Compound & System & Functional & Remark & 200 °C forward rate constant, log10(k/s⁻¹) & 300 °C forward rate constant, log10(k/s⁻¹) & 400 °C forward rate constant, log10(k/s⁻¹) & log10 of the backward rate constant in site⁻¹ s⁻¹ at 300 °C and unit coverages \\
\hline
dissociation HCHO* → HCO* + H* on the Mo(110) surface precovered with 1.1 toluene molecules per nm² & periodic surface cell of 1.75 square nanometres & harmonic transition-state theory on r2SCAN+rVV10//rev-vdW-DF2 & the same calculation in rev-vdW-DF2 missed its lab check on clean surfaces' barriers & 9.8 & 10.4 & 10.8 & 4.9 \\